First-principles data

[rev-vdW-DF2] La3Cu2Zn (P4/mmm), (110) surface, 10.3 Å film: density of states within about 0.2 eV of the Fermi energy = 1.130 states/eV per atom
[DFT (PBEsol)] RuB2, thin film exposing the (110) face, about 7 Å thick: density of states within about 0.2 eV of the Fermi energy = 0.348 states/eV per atom
[r2SCAN+rVV10] La3Pt2NiSn3 (P-62m), (10-10) surface, 13.1 Å film: density of states within about 0.2 eV of the Fermi energy = 0.481 states/eV per atom
[BEEF-vdW] PtAg, thin film exposing the (110) face, about 8 Å thick ({100} on the underlying cubic axes), with Au for the outermost Ag: density of states within about 0.2 eV of the Fermi energy = 0.737 states/eV per atom
[r2SCAN meta-GGA] rhombohedral LaY4Se5 (11-20) (R-3m, #166), 6.1 Å film: density of states within about 0.2 eV of the Fermi energy = 0.620 states/eV per atom
[r2SCAN+SOC] tetragonal VMo8 (110) (I4/mmm, #139), 13.2 Å film: density of states within about 0.2 eV of the Fermi energy = 0.670 states/eV per atom
[DFT-LDA] Zr3TiAs4 (P3m1), (11-20) surface, 7.5 Å film: density of states within about 0.2 eV of the Fermi energy = 0.686 states/eV per atom
[DFT-LDA] trigonal Au2ZnGa2 (P-3m1, #164): density of states within about 0.2 eV of the Fermi energy = 0.291 states/eV per atom
[optB88-vdW] hexagonal LuAgSn (P6_3mc, #186): density of states within about 0.2 eV of the Fermi energy = 0.164 states/eV per atom
[r2SCAN+SOC] Sc6RuGa2 (P-62m), (10-10) surface, 13.2 Å film: density of states within about 0.2 eV of the Fermi energy = 1.185 states/eV per atom
[DFT (PBEsol)] orthorhombic ordered Hf0.25Ti0.75Si (010) (Pmc2_1, #26), 10.1 Å film: density of states within about 0.2 eV of the Fermi energy = 0.760 states/eV per atom
[HSE06 hybrid DFT] trigonal La3GeS2 (11-20) (P-3m1, #164), 4.2 Å film (remark: doubtful): density of states within about 0.2 eV of the Fermi energy = 0.380 states/eV per atom
[N12] Rh5CoAl4 (P4/mmm), (110) surface, 4.2 Å film: density of states within about 0.2 eV of the Fermi energy = 0.835 states/eV per atom, degree of spin polarisation around E_F = -29.35 %, largest local magnetic moment (spin contribution) = 1.799 Bohr magnetons
[DFT (PBEsol)] monoclinic MgBi2 (001) (C2/m, #12), 8.6 Å film (remark: doubtful): density of states within about 0.2 eV of the Fermi energy = 0.454 states/eV per atom
[DFT-LDA] tetragonal SrAg2Al2 (100) (I4/mmm, #139), 4.3 Å film (remark: doubtful): density of states within about 0.2 eV of the Fermi energy = 0.741 states/eV per atom
[HSE06 hybrid DFT] Sc3Sb2Te, thin film exposing the (010) face, about 12 Å thick ({110} on the underlying cubic axes), with As for the outermost Sb: density of states within about 0.2 eV of the Fermi energy = 0.613 states/eV per atom
[DFT (PBEsol)] Ni2SnSb, (010) film, about 10 Å thick (on the ordered crystal's own axes), with Ge for the outermost Sn: density of states within about 0.2 eV of the Fermi energy = 0.513 states/eV per atom
[r2SCAN meta-GGA] orthorhombic Y4ZnGa3 (Imm2, #44): density of states within about 0.2 eV of the Fermi energy = 0.755 states/eV per atom
[HSE06 hybrid DFT] Mn3Fe, thin film exposing the (0001) face, about 12 Å thick ({0001} on the underlying hexagonal axes), with Co for the outermost Fe: density of states within about 0.2 eV of the Fermi energy = 0.786 states/eV per atom
[DFT (PBEsol)] α′-Ag3In (111), 9.6 Å film (remark: doubtful: the k-mesh, or the interpolation on it, may be too coarse): density of states within about 0.2 eV of the Fermi energy = 0.410 states/eV per atom
[HSE06 hybrid DFT] rhombohedral Y4PdCu2Zn (11-20) (R-3m, #166), 7.3 Å film: density of states within about 0.2 eV of the Fermi energy = 0.709 states/eV per atom
[vdW-DF-cx] Ir2Ni (I4/mmm), (001) surface, 10.8 Å film: density of states within about 0.2 eV of the Fermi energy = 1.595 states/eV per atom
[r2SCAN meta-GGA] MoPtNi2 (I-4m2), (100) surface, 7.3 Å film (remark: doubtful: the average over energy may be far from the value at the Fermi level itself, and can even change the other way): density of states within about 0.2 eV of the Fermi energy = 0.925 states/eV per atom
[r2SCAN-L] Zr2TiRh3 (Immm): density of states within about 0.2 eV of the Fermi energy = 0.476 states/eV per atom